harmonic transition-state theory on RPBE//rev-vdW-DF2 predicts that the reaction CH2C(C)CCHCHC* → CCHCHC* + CH2CC* on Ru(0001) has a log10 of the forward rate constant in s⁻¹ at 200 °C of 8.0, a log10 of the forward rate constant in s⁻¹ at 300 °C of 9.0, a log10 of the forward rate constant in s⁻¹ at 400 °C of 9.7 and a log10 kb (s⁻¹ per site, unit coverages) at 300 °C of 4.1.
harmonic transition-state theory on optB88-vdW//rev-vdW-DF2 gives the reaction Mo(CH2CHCH2)Cp(CO)2* + O* → MoCp(CO)2* + CH2CH(CH2)O* on Mo(110) (remark: the same calculation in rev-vdW-DF2 missed its lab check on barriers; only an estimate, as no saddle converged) a base-10 logarithm of the per-site forward rate constant in s⁻¹ at 200 °C and unit coverages of -0.9, a base-10 logarithm of the per-site forward rate constant in s⁻¹ at 300 °C and unit coverages of 1.8, a base-10 logarithm of the per-site forward rate constant in s⁻¹ at 400 °C and unit coverages of 3.6 and a log10 kb (s⁻¹ per site, unit coverages) at 300 °C of 6.6.
harmonic transition-state theory on optB88-vdW//rev-vdW-DF2 gives the dissociation of SiHI* into SiH* and I* on Si-terminated hexagonal MoSi2(10-11) (remark: the same calculation in rev-vdW-DF2 missed its lab check on barriers; the surface itself rearranges) a log10 of the forward rate constant in s⁻¹ at 200 °C of 8.8, a log10 of the forward rate constant in s⁻¹ at 300 °C of 9.4, a log10 of the forward rate constant in s⁻¹ at 400 °C of 9.9 and a log10 kb (s⁻¹ per site, unit coverages) at 300 °C of 5.1.
harmonic transition-state theory on RPBE//rev-vdW-DF2 gives the reaction Ni(iPr-amd)2* → Ni(CH3CH(CH3)NC(CH3)NC(CH3)CH3)(iPr-amd)* + H* on Al/Ni-terminated NiAl(110) precovered with 21.9 Ni per nm² (1.64 nm² cell, iPr-amd: N,N'-diisopropylacetamidinate) (remark: may include the slab's own magnetism; the barrier may be far too high, as the path may not begin at the reactant's lowest pose; the surface itself rearranges; may be too fast, as any rise to the separated fragments isn't counted) a log10 of the forward rate constant in s⁻¹ at 200 °C of -4.2, a log10 of the forward rate constant in s⁻¹ at 300 °C of -1.4 and a log10 of the forward rate constant in s⁻¹ at 400 °C of 0.6.
harmonic transition-state theory on optB88-vdW//rev-vdW-DF2 gives the reaction BCl2* → BCl* + Cl* on W(110) (remark: the same calculation in rev-vdW-DF2 missed its lab check on barriers) a log10 of the forward rate constant in s⁻¹ at 200 °C of 12.6, a log10 of the forward rate constant in s⁻¹ at 300 °C of 12.7, a log10 of the forward rate constant in s⁻¹ at 400 °C of 12.7 and a log10 kb (s⁻¹ per site, unit coverages) at 300 °C of 1.8.
harmonic transition-state theory on RPBE//rev-vdW-DF2 gives CH3Cl(ads) → CH3(ads) + Cl(ads) on Al-terminated Al3Ti(110) a log10 of the forward rate constant in s⁻¹ at 200 °C of 3.5, a log10 of the forward rate constant in s⁻¹ at 300 °C of 5.1, a log10 of the forward rate constant in s⁻¹ at 400 °C of 6.2, a log10 kb (s⁻¹ per site, unit coverages) at 300 °C of -7.0 and a base-10 logarithm of the reactive sticking coefficient at 300 °C of -10.1.
harmonic transition-state theory on optB88-vdW//rev-vdW-DF2 predicts that the surface step HI* + O* → OH* + I* over Si-terminated TaSi2(10-12) (remark: the same calculation in rev-vdW-DF2 missed its lab check on barriers; the surface itself rearranges) has a base-10 logarithm of the per-site forward rate constant in s⁻¹ at 200 °C and unit coverages of 11.6, a base-10 logarithm of the per-site forward rate constant in s⁻¹ at 300 °C and unit coverages of 11.7, a base-10 logarithm of the per-site forward rate constant in s⁻¹ at 400 °C and unit coverages of 11.8 and a log10 kb (s⁻¹ per site, unit coverages) at 300 °C of 6.8.
harmonic transition-state theory on RPBE//rev-vdW-DF2 gives the elementary step Al(N(CH3)2)2* + TaI5* → Al(N(CH3)2)2I* + TaI4* over Al3Ta(110) with Al termination a base-10 logarithm of the per-site forward rate constant in s⁻¹ at 200 °C and unit coverages of 9.3, a base-10 logarithm of the per-site forward rate constant in s⁻¹ at 300 °C and unit coverages of 9.8, a base-10 logarithm of the per-site forward rate constant in s⁻¹ at 400 °C and unit coverages of 10.1 and a log10 kb (s⁻¹ per site, unit coverages) at 300 °C of -2.8.